Simulation summary

sodium calcium pyrophosphate (Na$_2$CaP$_2$O$_7$) in P$\bar{1}$, no. 2
functional: r2SCAN meta-GGA
electron effective mass at 25° from [110]: 0.55 mₑ
m$_e$* perpendicular to that axis: 0.54 mₑ

C$_{14}$H$_{12}$Br$_2$HgN$_2$O$_4$ in C2/c, no. 15
functional: HSE06 hybrid DFT
computed bandgap: 4.3 eV

Ca$_4$H$_5$Si$_3$B$_5$O$_{20}$ in P1, no. 1
functional: r2SCAN meta-GGA
average Bader volume of Ca: 11.7 Å3
average Bader volume of H: 1.9 Å3
average Bader volume of Si: 2.7 Å3
average Bader volume of B: 1.2 Å3
average Bader volume of O: 13.8 Å3

Sc$_2$V$_4$Co$_3$C$_3$ in C2/c, no. 15
functional: r2SCAN meta-GGA
average partial charge on scandium by Bader partitioning: 1.62 e
average partial charge on vanadium by Bader partitioning: 1.21 e
average partial charge on cobalt by Bader partitioning: -0.90 e
average partial charge on carbon by Bader partitioning: -1.79 e

CsRu2O8 in R-3m
functional: r2SCAN meta-GGA
formation energy from the elements: -1.0 eV atom⁻¹

CaMnIn$_5$ in P4/mmm, no. 123
functional: r2SCAN meta-GGA
logarithmic volume derivative of the magnetic moment: 0.56
B: 45.9 GPa

Sc$_2$NiPtAs$_2$ in Pm, no. 6
functional: r2SCAN meta-GGA
formation energy from the elements: -1.1 eV atom⁻¹

Ti2GeN in P63/mmc
functional: r2SCAN meta-GGA
modulus of elasticity in shear: 93.3 GPa
elastic modulus (E): 239 GPa
Poisson ratio: 0.28
calculated density: 5.94 g/cm^3
B: 178 GPa
A^U: 0.46